DFT results

Formula, System, Functional, Remark, Result
MoBr4* + Al* → MoBr3* + AlBr* on Mo(110), -, harmonic transition-state theory on r2SCAN+rVV10//rev-vdW-DF2, "the same calculation in rev-vdW-DF2 missed its lab check on barriers; close to its periodic image, so may depend on the cell's size; a reactant or product has no intact minimum; further bonds break past the saddle", "log10(kf/s⁻¹) at 200 °C, per site at unit coverages 7.2; log10(kf/s⁻¹) at 300 °C, per site at unit coverages 8.2; log10(kf/s⁻¹) at 400 °C, per site at unit coverages 8.8"
dissociation step Al(C2H5)3(a) → Al(C2H5)2(a) + C2H5(a) on the Al-terminated RuAl(100) slab with extra Al preadsorbed at an areal density of 14.9 nm⁻², slab cell with a surface area of 1.07 nm², harmonic transition-state theory on optB88-vdW//rev-vdW-DF2, "the same calculation in rev-vdW-DF2 missed its lab check on clean surfaces' barriers; an adsorbed state may be short-lived; the layer is metastable; no saddle, as the path falls straight to the products; may be too fast, as any rise to the separated fragments isn't counted", log10(kf/s⁻¹) at 200 °C 12.7; log10(kf/s⁻¹) at 300 °C 12.6; log10(kf/s⁻¹) at 400 °C 12.6
the reaction AlHI* → AlH* + I* on Al-terminated γ-TiAl(110), -, harmonic transition-state theory on optB88-vdW//rev-vdW-DF2, the same calculation in rev-vdW-DF2 missed its lab check on barriers, "log10(kf/s⁻¹) at 200 °C 11.4; log10(kf/s⁻¹) at 300 °C 11.7; log10(kf/s⁻¹) at 400 °C 11.9; log10 kb (s⁻¹ per site, unit coverages) at 300 °C 11.7"
NH3* + O* → NH2* + OH* on Ir(111), -, harmonic transition-state theory on r2SCAN+rVV10//rev-vdW-DF2, the same calculation in rev-vdW-DF2 missed its lab check on barriers, "log10(kf/s⁻¹) at 200 °C, per site at unit coverages 1.8; log10(kf/s⁻¹) at 300 °C, per site at unit coverages 3.6; log10(kf/s⁻¹) at 400 °C, per site at unit coverages 4.9; log10 kb (s⁻¹ per site, unit coverages) at 300 °C 9.1"
"H atom transfer from adsorbed CH2CC to the Si-terminated NbSi2(10-12) surface, leaving CHCC*", -, harmonic transition-state theory on RPBE//rev-vdW-DF2, -, log10(kf/s⁻¹) at 200 °C 5.1; log10(kf/s⁻¹) at 300 °C 6.5; log10(kf/s⁻¹) at 400 °C 7.5
splitting of CH2C(C)CO* into co-products CH2CC* and CO* on the (10-15) face of ruthenium, -, harmonic transition-state theory on r2SCAN+rVV10//rev-vdW-DF2, the same calculation in rev-vdW-DF2 missed its lab check on barriers, "log10(kf/s⁻¹) at 200 °C 11.0; log10(kf/s⁻¹) at 300 °C 11.6; log10(kf/s⁻¹) at 400 °C 12.0; log10 kb (s⁻¹ per site, unit coverages) at 300 °C 2.1"
dissociation of adsorbed SiHN(CH3)2 into adsorbed SiN(CH3)2 and H on the Co/Si-terminated CoSi(100) surface, -, harmonic transition-state theory on rev-vdW-DF2, this method missed its lab check on barriers, log10(kf/s⁻¹) at 200 °C 9.7; log10(kf/s⁻¹) at 300 °C 10.4; log10(kf/s⁻¹) at 400 °C 10.9
"Cl atom transfer from adsorbed Si2Cl6 to the Si-terminated CoSi2(111) surface, leaving SiCl2SiCl3*", -, harmonic transition-state theory on optB88-vdW//rev-vdW-DF2, the same calculation in rev-vdW-DF2 missed its lab check on barriers, "log10(kf/s⁻¹) at 200 °C 2.7; log10(kf/s⁻¹) at 300 °C 4.4; log10(kf/s⁻¹) at 400 °C 5.6; log10 kb (s⁻¹ per site, unit coverages) at 300 °C -2.3; base-10 logarithm of the reactive sticking coefficient at 300 °C -7.4"
reaction TiCl4* + SiCl3* → TiCl3* + SiCl4* on Si-terminated C49-TiSi2(021) (axes a < c < b), -, harmonic transition-state theory on r2SCAN+rVV10//rev-vdW-DF2, "the same calculation in rev-vdW-DF2 missed its lab check on barriers; the path may rise further; only an estimate, as no saddle converged; further bonds break past the saddle", "log10(kf/s⁻¹) at 200 °C, per site at unit coverages 11.7; log10(kf/s⁻¹) at 300 °C, per site at unit coverages 11.8; log10(kf/s⁻¹) at 400 °C, per site at unit coverages 11.8"
direct CO dissociation (CO* → C* + O*) on O-covered Rh(211) with 7.5 O adatoms per nm² before reaction, slab cell with a surface area of 1.07 nm², harmonic transition-state theory on optB88-vdW//rev-vdW-DF2, "the same calculation in rev-vdW-DF2 missed its lab check on clean surfaces' barriers; the layer rearranges into a higher form than its reference, and a lower one may exist; the barrier may be too low, as DFT didn't follow the whole path", "log10(kf/s⁻¹) at 200 °C -18.7; log10(kf/s⁻¹) at 300 °C -13.4; log10(kf/s⁻¹) at 400 °C -9.7; log10 kb (s⁻¹ per site, unit coverages) at 300 °C 1.2; common logarithm of the reaction probability per surface collision from the gas phase at 300 °C, layer blocking not included -15.8"
cyclo[CH2CH2CH2CH2CH2]* → cyclo[CH2CH2CH2CH2CH]* + H* on Hf/N-terminated HfN(100), -, harmonic transition-state theory on rev-vdW-DF2, this method missed its lab check on barriers; the program warned about an electronic state, "log10(kf/s⁻¹) at 200 °C 0.1; log10(kf/s⁻¹) at 300 °C 2.2; log10(kf/s⁻¹) at 400 °C 3.7; log10 kb (s⁻¹ per site, unit coverages) at 300 °C -0.1; base-10 logarithm of the reactive sticking coefficient at 300 °C -9.7"
surface reaction SiClF* → SiCl* + F* on the Si-terminated MnP-type RhSi(011) surface (axes b < a < c), -, harmonic transition-state theory on optB88-vdW//rev-vdW-DF2, the same calculation in rev-vdW-DF2 missed its lab check on barriers, "log10(kf/s⁻¹) at 200 °C 8.0; log10(kf/s⁻¹) at 300 °C 8.8; log10(kf/s⁻¹) at 400 °C 9.4; log10 kb (s⁻¹ per site, unit coverages) at 300 °C 8.8"
the reaction Ni(acac)2* → Ni(acac)* + acac* on Ni/Si-terminated NiSi(111) precovered with 1.3 acac per nm², "1.54 nm² cell, acac: acetylacetonate", harmonic transition-state theory on optB88-vdW//rev-vdW-DF2, "the same calculation in rev-vdW-DF2 missed its lab check on clean surfaces' barriers; the saddle has no imaginary mode on a rigid slab; may be too fast, as any rise to the separated fragments isn't counted; DFT didn't follow the whole path", "log10(kf/s⁻¹) at 200 °C 10.2; log10(kf/s⁻¹) at 300 °C 10.5; log10(kf/s⁻¹) at 400 °C 10.8; common logarithm of the reaction probability per surface collision from the gas phase at 300 °C, layer blocking not included 0.0"
the reaction CpH* → (Cp)* + H* on N/Ti-terminated TiN(100), -, harmonic transition-state theory on rev-vdW-DF2, this method missed its lab check on barriers, "log10(kf/s⁻¹) at 200 °C 7.6; log10(kf/s⁻¹) at 300 °C 8.4; log10(kf/s⁻¹) at 400 °C 9.1; log10 kb (s⁻¹ per site, unit coverages) at 300 °C 5.0; base-10 logarithm of the reactive sticking coefficient at 300 °C -2.3"
dissociation of adsorbed HCN into adsorbed CH and N on the Al/Sc-terminated Al3Sc(111) surface, -, harmonic transition-state theory on rev-vdW-DF2, this method missed its lab check on barriers, "log10(kf/s⁻¹) at 200 °C 7.3; log10(kf/s⁻¹) at 300 °C 8.4; log10(kf/s⁻¹) at 400 °C 9.1; log10 kb (s⁻¹ per site, unit coverages) at 300 °C 3.5; base-10 logarithm of the reactive sticking coefficient at 300 °C 0.0"
dissociation of adsorbed BBB into adsorbed B2 and B on the Al/Ir-terminated IrAl(110) surface, -, harmonic transition-state theory on RPBE//rev-vdW-DF2, -, "log10(kf/s⁻¹) at 200 °C 1.4; log10(kf/s⁻¹) at 300 °C 3.4; log10(kf/s⁻¹) at 400 °C 4.9; log10 kb (s⁻¹ per site, unit coverages) at 300 °C 6.5"